First-principles data

| formula | space group | functional | electron density-of-states effective mass on the n side [m_e] | calculated minimum direct gap minus fundamental gap [eV] |
|---|---|---|---|---|
| wurtzite-derived Zn₂PN₃ | - | HSE06 with spin-orbit coupling | 0.36 | 0.79 |
| inverse spinel Zn2SnO4 | Imma | HSE06 with spin-orbit coupling | 0.27 | 0.00 |
| GeAs2-type SiP₂ | - | HSE06 with spin-orbit coupling | 1.35 | 0.00 |
| chalcopyrite CuAlSe₂ | - | HSE06 with spin-orbit coupling | 0.19 | 0.00 |